DFT results

Crystal, Symmetry, Theory, Net moment [μB/atom]
tetragonal Hf2Rh4GaSb, P4/mmm, DFT-r2SCAN, 0.00